DFT results

one Kr atom on free-standing monolayer h-BN with a six-atom hole (one ring) whose 6 rim atoms each carry one H (at the transition state for passing through) was studied in r²SCAN+rVV10, where its mean in-plane displacement of the closest B atoms away from the guest (opening widening) equals 0.12 angstrom.